DFT results

In2Sr2O5, slab model of the (100) surface, thickness: approx. 14 Å, indexing: ordered cell by hybrid DFT (HSE06) → calculated minimum direct band gap 3.190 eV
ZrV6Sn4 (space group C2/m), neutral V-on-Sn antisite (10-fold site), 33-atom cell by hybrid DFT (HSE06) → density of states N(E) averaged over approximately E_F ± 0.4 eV 0.408 states/eV per atom
trigonal GaRu3Ti2 (space group P-3m1) by MACE-MPA-0 (machine-learned potential) → elastic tensor component C44 134.2 GPa, ν (Hill average) 0.277, isotropic aggregate V_P 6.572 km s⁻¹, polycrystalline transverse sound velocity 3.651 km s⁻¹, θ_D from elastic constants 499.0 K
Ti2NbAl3 (space group Cmmm), (100) surface, 9.9 Å film by MS-PBEl (remark: doubtful: it includes the strain energy of another functional's geometry) → γ_surf 1.80 J/m^2
trigonal BiNiTe(11-20) (space group P3m1), 4.0 Å slab by DFT (PBEsol) → work function 4.64 eV
tetragonal GaNi3Ca2Ge4 (space group P-4m2), neutral point defect Va_Ni (4-fold site), 30-atom simulation cell, with respect to the elemental phases by PET-OMat-S (machine-learned potential) → formation energy 0.65 eV
orthorhombic AlCd3Pt4 (space group Fmmm) by DFT (LDA) → density of states N(E) averaged over approximately E_F ± 0.4 eV 0.261 states/eV per atom
tetragonal ZrYAs(100) (space group P4/nmm), 4.1 Å slab by hybrid DFT (HSE06) → density of states N(E) averaged over approximately E_F ± 0.2 eV 1.310 states/eV per atom
orthorhombic Y2Ge3(001) (space group Immm), 8.3 Å slab by DFT (LDA) → work function 2.58 eV
MgSc2Sn2 (space group P4/mbm) by DFT (r2SCAN) → density of states N(E) averaged over approximately E_F ± 0.4 eV 0.451 states/eV per atom
hexagonal Sn2Al3FeY3 (space group P-62m) by PET-OMat-S (machine-learned potential) → elastic tensor component C44 71.58 GPa, ν (Hill average) 0.253, isotropic aggregate V_P 4.845 km s⁻¹, polycrystalline transverse sound velocity 2.788 km s⁻¹, θ_D from elastic constants 330.2 K
monoclinic Pd3RuSi3Ge (space group Pm) by DFT (PBEsol) → ΔH_f -0.59 eV atom⁻¹